Task: estimate the PBEsol ΔSCF on r2SCAN geometries result for the O_{i}-H_{i} complex in zinc-blende Si0.5Ge0.5 (F-43m, #216) (an ordered alloy, charge +1, atom: Ge with 1 O at 1.94 Å and 3 Si at 2.36 to 2.39 Å, 1.9 Å from the defect) (remark: such values missed their lab check; one k-point can split like atoms by about 0.3 eV; it made Ge-O's shifts about four times too small).
Answer: Ge 2p core-level shift relative to the perfect crystal 0.90 eV

Q: What does GGA-PBEsol give for Y3Cu4Sn4 (Immm) (r2SCAN structure, axes a < b < c)?
A: The ballistic conductance per unit area across the (111) plane is 0.264 ×10¹⁵ S/m².

Task: estimate the r2SCAN on HSE06 geometries result for the V_{O}-C_{O} complex in ordered Hf0.5Zr0.5O2 (Pc, #7) (polar orthorhombic phase, Hf and Zr in alternate (001) planes, charge +1, spin 1/2, on the O site with 2 Hf and 2 Zr at a mean 2.19 Å and the O site with 2 Hf and 2 Zr at a mean 2.19 Å, about C1 symmetry, nucleus: O with 2 Hf at 2.06 to 2.12 Å and 1 Zr at 2.11 Å, 2.83 Å from the atom with the most spin) (remark: this charge is never the stable one).
Answer: nuclear quadrupole coupling constant of ¹⁷O 1.28 MHz and N↑ − N↓ in the atom's Voronoi cell 0.028 electrons

Task: estimate the r2SCAN-D4//ωB97X-D3(BJ) result for the gas-phase dissociative ionization e⁻ + AsH2(SiMe3) → AsH(SiMe3)⁺ (rearranged) + H + 2 e⁻ (remark: not checked against measurements).
Answer: minimum energy thermochemically required for the reaction at 0 K 10.45 eV

Task: estimate the ωB97M-V//ωB97X-D3(BJ) result for gaseous SnH3F (name: fluorotrihydridotin).
Answer: Sn 5p contribution to the orbital occupied by the extra electron at the optimized anion geometry 51 %, Sn 5s contribution to the orbital occupied by the extra electron at the optimized anion geometry 18 %, H 1s contribution to the orbital occupied by the extra electron at the optimized anion geometry 16 %, F 2p contribution to the orbital occupied by the extra electron at the optimized anion geometry 10 % and r.m.s. radius of the attached electron's orbital in the geometry-optimised anion 2.0 Å

Q: What does optB88-vdW//rev-vdW-DF2 give for H2 on Mo(110) with 2.7 preadsorbed N(CH3)2 per nm² (1.12 nm² cell) (remark: the same calculation in rev-vdW-DF2 missed its lab check on clean surfaces; an adsorbed state may be short-lived; it may split as it lands)?
A: The adsorption energy difference from the bare surface (positive if weaker) is 0.00 eV.

Task: estimate the r2SCAN+rVV10 result for SiCl4 adsorbed on the clean Pd(111) surface (coverage 0.95 per nm², intact) (remark: at best metastable, as a reacted form is lower in r2SCAN+rVV10).
Answer: adsorbate charge state from Bader charge analysis (net charge, electron gain negative) -0.05 e and change in work function on adsorption (ΔΦ) 0.15 eV

Task: estimate the rev-vdW-DF2//r2SCAN+rVV10 result for the reaction [C5H6O2]H* + RuCp2 → [C5H6O2]Ru(C5H5)* + CpH (RuCp2 = bis(cyclopentadienyl)ruthenium) at a full inhibitor layer of acetylacetone (enol) (bound by Hacac → C5H7O2* + ½ H2; 2.5 per nm²), less one molecule per cell, on bare Ru(0001) (1.57 nm² cell) (remark: not checked against measurements; from a constrained structure, not a true saddle).
Answer: ΔE‡ relative to the separated reactants 0.37 eV and activation barrier from the adsorbed state 1.03 eV

Task: estimate the PBEsol ΔSCF on r2SCAN+rVV10 geometries result for a surface Ga atom (bonded to 4 O; 4.7 Å below the adsorbate-free surface's top heavy atom) beside intact adsorbed TaCl5 on a-InGaZnO4 with OH coverage of 6.9 nm⁻² (coverage 0.86 per nm²) (remark: its lab check passed, but had no case like this; one small patch, and a learned potential made the glass; the surface is metastable, as it has a lower form; its calibration, in a metal, may not carry over; at best metastable, as a reacted form is lower; a bond of the surface opens).
Answer: Ga 2p3/2 binding energy (referenced to the vacuum level of the adsorbate-free surface, calibrated to one measured line) 1121.36 eV

Task: estimate the LAK on r2SCAN geometries result for GaAs (F-43m) with Be replacing 3.7% of the Ga atoms (8.1×10²⁰ cm⁻³) (periodic array of neutral dopants, at the undoped r2SCAN lattice, no spin-orbit coupling) (remark: not checked against measurements).
Answer: shift of the valence band maximum on doping, referenced to the host atomic cores 0.059 eV, Bloch character retained by the valence band edge 99 %, percentage contribution of beryllium to the valence band maximum (VBM) 0.7 %, shift of the conduction band minimum on doping, referenced to the host atomic cores 0.069 eV, spectral weight P_Km(k) of the conduction band edge state 96 % and Be-projected weight of the conduction-band edge 0.4 %

Q: What does ωB97M-V//r2SCAN+rVV10 give for triisobutylaluminium adsorbed on amorphous SiO2 with 4.1 OH per nm² (1.45 nm² cell) (remark: not checked against measurements; one patch of a glass that a learned potential made; the slab has a lower form)?
A: The energy of molecular adsorption, with negative values meaning bound is -1.51 eV.

Q: What does r2SCAN+rVV10 give for rock salt GaN with Be on 12.5% of the cation sites and compensating vacancies on 4.17% of the N sites (stress-free, one quasi-random Ga42Be6N46 cell) (remark: this method missed its lab check)?
A: The ΔE vs. wurtzite (B4) is 797.9 meV per formula unit.

Q: What does transition-state theory on optB88-vdW//r2SCAN+rVV10 give for MoCl5 adsorbed on a full inhibitor layer of bis(dimethylamino)dimethylsilane (bound by SiMe2(NMe2)2 + H* → SiC4H12N* + C2H7N; 1.9 per nm²) on OH-terminated disordered RuO2 layer on Ru(0001) at 3.8 OH/nm², modelling native ruthenium oxide (1.57 nm² cell) (remark: not checked against measurements; its electronic state is in doubt; one patch of a glass that a learned potential made; the adsorbed precursor is ionized, so this holds only at about one per cell; with estimated vibrations)?
A: The k_B T² d ln k_des/dT for molecular desorption at 400 °C is 0.90 eV, the 250 °C rate constant for desorption as the intact molecule, as log10(k/s⁻¹) is 8.1, the 400 °C rate constant for desorption as the intact molecule, as log10(k/s⁻¹) is 10.1 and the 550 °C rate constant for desorption as the intact molecule, as log10(k/s⁻¹) is 11.3.

Q: What does r2SCAN+rVV10 give for the reaction C4H12NSi* + H2O → C4H13NOSi + H* at a full inhibitor layer of bis(dimethylamino)dimethylsilane (bound by SiMe2(NMe2)2 + H* → SiC4H12N* + C2H7N; 2.0 per nm²) on amorphous TiO2 with 4.1×10¹⁴ OH/cm² (1.46 nm² cell) (remark: one patch of a glass that a learned potential made)?
A: The product-state length of the newly formed H–O bond is 0.96 Å.

Q: What does binary-encounter-Bethe (BEB) theory on Hartree-Fock orbitals with an ωB97M-V threshold give for gaseous Al(O)H (name: hydridooxoaluminium) (remark: not checked against measurements)?
A: The total ionization cross section at an incident electron energy of 70 eV is 5.50 Å², the total ionization cross section at an incident electron energy of 100 eV is 5.29 Å², the total ionization cross section at an incident electron energy of 200 eV is 4.16 Å², the total ionization cross section at an incident electron energy of 500 eV is 2.43 Å² and the total ionization cross section at an incident electron energy of 1000 eV is 1.47 Å².

Q: What does r²SCAN give for a Ga atom (bonded to 4 O; 3.29 Å from the defect) at an O vacancy holding one H (charge -1; as H on metal; the missing O was bonded to 1 Ga and 3 Zn; nearest metals Ga at 1.5 Å, Zn at 1.7 Å, Zn at 1.8 Å, Zn at 2.0 Å and Ga at 3.3 Å) in amorphous gallium zinc oxide with an atomic Ga:Zn ratio of 1:1 (remark: not checked against measurements; a learned potential made the glass; metals trap two of the electrons, and in HSE06 such forms are almost never as stable as charge +1; without the cell's charged background, about 0.2 eV higher per unit of positive charge; with the core hole its sign may differ)?
A: The Ga 1s binding energy shift in the initial-state approximation, relative to the Ga mean in the pristine film is -0.11 eV and the change in the atom's initial-state Ga 1s binding energy on introducing the defect is 0.20 eV.

Task: estimate the B2GP-PLYP-D3(BJ)//ωB97X-D3(BJ) result for gaseous CoOCl⁺ (quartet, cation of: chlorooxocobalt) (remark: the doublet is spin-contaminated, so the true gap may differ much; a ground state's spin is unsure; spin-contaminated; an electronic state is unsure).
Answer: E_elec(S = 1/2) − E_elec(S = 3/2) -0.15 eV

Q: What does r2SCAN+rVV10 give for wz-GaN with a cation-site Sc concentration of 41.7% ((0001) film at +3% biaxial strain, one quasi-random Ga28Sc20N48 cell, single domain)?
A: The clamped-ion piezoelectric constant e33 is -0.63 C/m2, the e33 (internal-strain contribution) is 3.99 C/m2 and the C33 at fixed internal atomic coordinates is 310 GPa.

Task: estimate the r2SCAN+rVV10 result for the reaction Ge-O + H2O → Ge-OH + H-O of one molecule with one Ge-O bond in GeO2 (amorphous) (at one 1.75 Å bond picked as typical, with the attacked Ge bonded to 4 O, and the leaving O to 2 Ge at an angle of 132° to the bond, at the transition state) (remark: a learned potential made the glass; the attacked bond doesn't fully break).
Answer: Bader charge on the attacked Ge atom 2.52 e, net atomic charge of the leaving O from Bader analysis -1.29 e, q_Bader(O of the molecule) -1.25 e and Bader effective charge of the H atom that undergoes transfer 0.66 e

Q: What does PBEsol on HSE06 geometries give for a vacancy of Ga next to interstitial H in zinc-blende GaAs (F-43m) (charge 0, spin 1, about Cs symmetry, nucleus: Ga with 4 As at 2.44 to 2.47 Å, 2.44 Å from the atom with the most spin, mean of 2 alike) (remark: the ground state is unsure; not a gapped ground state in this method; the isotropic part lacks core polarization)?
A: The gallium-69 contact hyperfine constant is -12.5 MHz and the b(⁶⁹Ga) (axial hf term, A∥ = a + 2b) is 1.52 MHz.

Task: estimate the HSE result for substitutional Sn on the Si site in freestanding MoSi2N4 monolayer (remark: such sites, shapes and spins missed their lab check).
Answer: total spin moment, charge state 0 0.0 μB, nearest-neighbor Sn–N distance in charge state 0 1.98 Å, Bader charge on Sn (q = 0) 2.17 e, total spin moment, charge state -1 1 μB, nearest-neighbor Sn–N distance in charge state -1 2.17 Å and Bader charge on Sn (q = -1) 1.27 e

Q: What does r2SCAN-D4/SMD//B3LYP-D4 give for the aqueous oxidation of the Ge-Si bond of Ge(SiH3)(OH)2-SiH3 (a cluster model of SiGe) by H2O2 (1 further explicit water, etchant at 1 mol/L, multistep oxidation) (remark: this method missed its lab check)?
A: The G_rel of the product complex (25 °C, reference: infinitely separated reactants) is -437.9 kJ/mol.

Q: What does r2SCAN-D4/SMD//B3LYP-D4 give for the aqueous oxidation of the Ge-Si bond of GeH(GeH3)(SiH3)-SiH3 (a cluster model of SiGe) by H2O2 (3 further explicit waters, etchant at 1 mol/L, multistep oxidation) (remark: this method missed its lab check)?
A: The Gibbs free energy of the reactant complex relative to the separated reactants at 25 °C is 29.0 kJ/mol, the G(intermediate) − G(separated reactants) at 25 °C (bond cleaved, no new bond in its place) is 89.3 kJ/mol, the Gibbs energy of the second transition state relative to the separated reactants (Ge-O forms and O-O breaks, 25 °C) is 95.2 kJ/mol and the G_rel of the product complex (25 °C, reference: infinitely separated reactants) is -380.7 kJ/mol.

Q: What does LAK on r2SCAN geometries give for an O atom (bonded to 2 In and 1 Ga; to 3 In and 1 Ga without the defect; 3.24 Å from the defect) at an O vacancy (charge 0; the missing O was bonded to 2 In and 1 Ga; nearest metals In at 1.6 Å, In at 1.8 Å, Ga at 2.2 Å, Ga at 3.6 Å and Ga at 3.7 Å) in amorphous In-Ga oxide (In:Ga = 1:1) (remark: such values missed their lab check; a learned potential made the glass)?
A: The ¹⁷O C_Q is 3.47 MHz.

Task: estimate the r2SCAN+rVV10//rev-vdW-DF2 result for the CH3CH2CH3/HfSi(210) adsorption system (Si-terminated surface, crystal axes chosen so that b < c < a) (remark: the same calculation in rev-vdW-DF2 missed its lab check).
Answer: E_ads (negative if bound) -0.55 eV and formation energy relative to CH4(g) and H2(g) 0.96 eV

Q: What does rev-vdW-DF2//r2SCAN+rVV10 give for the reaction Ga* + 3 F* + Hhfac(g) → Ga vacancy + GaF2(hfac)(g) + HF(g) at a top Ga atom (originally bonded to 5 F) on 5-fold site on the GaF3(01-12) surface (2.01 nm² cell) (remark: r2SCAN+rVV10 missed its lab check on which materials etch)?
A: The ΔE_rxn per atom removed (overall reaction) is 3.05 eV.

Task: estimate the ωB97M-V//ωB97X-D3(BJ) result for the gas-phase abstraction Ru(cymene)(chd) + OH → Ru(cyclo[C(CH(CH3)2)CHCHC(CH2)CHCH])(chd) + H2O (chd: 1,3-cyclohexadiene, cymene: p-cymene) (remark: this method missed its lab check on activation energies).
Answer: doublet TS enthalpy relative to isolated reactants (T = 298 K) -54.7 kJ/mol

Task: estimate the HSE06 (partly with r2SCAN force constants) + T-matrix and Boltzmann transport result for Sb on Al's site in zinc-blende AlAs (F-43m) (neutral, 1e20 defects/cm³) (remark: the same calculation in r2SCAN missed its lab check; from a small supercell, whose images affect the defect strongly; the force constants are rough).
Answer: κ_L reduction at 300 K 78 % and added lattice thermal resistivity Δ(1/κ_L) at 300 K 35 m K/kW

Q: What does HSE give for interstitial O in monoclinic ZrO2 (P21/c) (charge +1, spin 1/2, about C1 symmetry, nucleus: Zr with 8 O at 2.05 to 2.79 Å, 2.79 Å from the atom with the most spin) (remark: this charge is never the stable one; the isotropic part is numerically unsure by about 3 MHz; the isotropic part lacks core polarization)?
A: The isotropic ⁹¹Zr HFCC is -4.29 MHz.

Q: What does ωB97X-D3(BJ) give for the ligand-exchange pathway from TaI5 + SiH2Cl2 to TaClI4 + SiH2ClI in the gas phase?
A: The molar reaction entropy Δ_rS at T = 298 K and p = 1 bar is 16.8 J/(mol K) and the zero-point energy correction to the reaction enthalpy is -0.4 kJ/mol.

Q: What does r²SCAN give for an In atom (bonded to 5 O; 2.56 Å from the defect) at interstitial H (charge -1; as H on metal; nearest metals Zn at 1.7 Å, In at 2.0 Å, In at 2.6 Å, Zn at 3.0 Å and Ga at 3.1 Å) in amorphous 1:2:1 indium-gallium-zinc oxide (remark: such values missed their lab check, which had only other elements; a learned potential made the glass; usually not the lowest form at this charge)?
A: The ¹¹⁵In NMR quadrupolar coupling parameter C_Q is -302 MHz and the η (EFG) is 0.87.

Q: What does HSE give for interstitial H near a-SiO2 on a-InGaZnO4, model 2 (0.4 Å into the amorphous SiO2 from interface 2, bonded to 1 O at charge +1, bonded to 1 Zn at charge -1) (remark: one site in one model; the H stays a proton, with its electrons on the stack's own atoms; its depth differs with its charge; this method missed its lab check)?
A: The effective correlation energy U_eff at charge state 0 is -2.48 eV.